First-principles data

[r2SCAN+U] Co4K10O9 in P1: crystal density = 2.92 g/cm³, energy relative to competing phases = -3 meV per atom
[r2SCAN+rVV10] Cs6HgO2 in P-31m, (11-22) surface: work function φ = 1.83 eV